{"formula": "clean (0001) surface of ruthenium", "case": "reaction MoCl5 → MoCl4* + Cl* at a full inhibitor layer of butylphosphonic acid (bound by BuPO3H2 → PC4H10O3* + ½ H2; 5.7 per nm²), 1.57 nm² surface unit cell", "xc": "optB88-vdW//r2SCAN+rVV10", "remark": "not checked against measurements; from a constrained structure, not a true saddle; the inhibitors move aside, over an unknown barrier; the reference layer relaxed to a lower form", "ETS − E(separated reactants) [eV]": 4.27, "transition-state energy difference between the inhibited and uninhibited surfaces (inhibited − uninhibited, each at its best site) [eV]": 9.23}